DFT results

| crystal | case | theory | Q_Bader(Rh), q = +2 [e] | Q_Bader(Rh), q = +1 [e] | Q_Bader(Rh), q = 0 [e] |
|---|---|---|---|---|---|
| zinc blende cadmium sulfide | Rh_{Cd} center | r2SCAN | 0.66 | 0.65 | 0.63 |